Simulation summary

An arsenic interstitial in zinc blende gallium arsenide in #216 was studied in HSE, where its zero-phonon energy for electron capture at a centre of charge +1 equals 0.87 eV, its reorganization energy for electron capture by the q = +1 defect equals 1.37 eV, its mean phonon energy E_ph for capture of an electron by the +1 charge state equals 11 meV, its lower limit of the Huang-Rhys parameter for electron capture at q = +1 equals 125.2 and its configuration-coordinate crossing-point barrier for electron capture by the +1 charge state equals 0.05 eV. A niobium-on-zirconium substitution in triclinic ZrCaGeO5 in #2 (Wyckoff site 1a, x = 0, y = 0, z = 0) was studied in r2SCAN with HSE06 band edges, where its no-phonon line energy for hole trapping by the defect in charge state 0 equals 4.20 eV, its relaxation energy for hole capture in charge state 0 equals 1.07 eV, its mean energy of the phonons coupled to hole capture by a centre of charge 0 equals 79 meV, its lower-bound Huang-Rhys factor for capture of a hole by the defect with charge 0 equals 13.5, its classical NMP hole-capture barrier (initial charge state 0) equals 2.30 eV and its luminescence peak if a centre of charge 0 captures a hole radiatively equals 3.13 eV. A tin-on-bismuth substitution in monoclinic Bi2WO10Te2 in #15 was studied in r2SCAN+rVV10 with HSE06 band edges, where its no-phonon line energy for hole trapping by the defect in charge state -1 equals 1.98 eV, its relaxation energy for hole capture in charge state -1 equals 0.86 eV, its mean energy of the phonons coupled to hole capture by a centre of charge -1 equals 52 meV, its lower-bound Huang-Rhys factor for capture of a hole by the defect with charge -1 equals 16.7, its classical NMP hole-capture barrier (initial charge state -1) equals 0.37 eV and its luminescence peak if a centre of charge -1 captures a hole radiatively equals 1.12 eV. As on N's site in wurtzite GaN in P63mc was studied in HSE (remark: further charges may be stable), where its zero-phonon energy for electron capture at a centre of charge +1 equals 2.70 eV, its reorganization energy for electron capture by the q = +1 defect equals 0.53 eV, its mean phonon energy E_ph for capture of an electron by the +1 charge state equals 59 meV, its PL peak position for radiative electron capture by the +1 charge state equals 2.17 eV and its emission linewidth at 300 K for electron capture by the +1 charge state equals 0.46 eV. Co on Ti's site in tetragonal BaTiO3 in P4mm was studied in r2SCAN with HSE06 band edges (remark: By its imaginary polar vibration the perfect crystal would distort at 0 K, and these numbers are for the undistorted form), where its no-phonon line energy for hole trapping by the defect in charge state -2 equals 1.66 eV, its relaxation energy for hole capture in charge state -2 equals 0.74 eV, its mean energy of the phonons coupled to hole capture by a centre of charge -2 equals 68 meV, its lower-bound Huang-Rhys factor for capture of a hole by the defect with charge -2 equals 10.9, its classical NMP hole-capture barrier (initial charge state -2) equals 0.29 eV and its luminescence peak if a centre of charge -2 captures a hole radiatively equals 0.92 eV. Within HSE, a boron-on-molybdenum substitution in 2H-molybdenum disulfide in #194 (remark: further charges may be stable) is found to have a zero-phonon energy for electron capture at a centre of charge 0 of 1.03 eV, a reorganization energy for electron capture by the q = 0 defect of 0.05 eV, a PL peak position for radiative electron capture by the 0 charge state of 0.97 eV and an emission linewidth at 300 K for electron capture by the 0 charge state of 0.12 eV. Within r2SCAN with HSE06 band edges, an oxygen interstitial in monoclinic cadmium arsenate in #14 is found to have a zero-phonon energy for electron capture at a centre of charge +1 of 2.37 eV. Within HSE, a germanium antisite on the zinc site in stannite copper zinc germanium selenide in #121 (remark: further charges may be stable) is found to have a zero-phonon energy for electron capture at a centre of charge +1 of 0.62 eV, a reorganization energy for electron capture by the q = +1 defect of 0.30 eV, a mean phonon energy E_ph for capture of an electron by the +1 charge state of 22 meV, a lower limit of the Huang-Rhys parameter for electron capture at q = +1 of 13.6, a configuration-coordinate crossing-point barrier for electron capture by the +1 charge state of 0.09 eV and a PL peak position for radiative electron capture by the +1 charge state of 0.32 eV.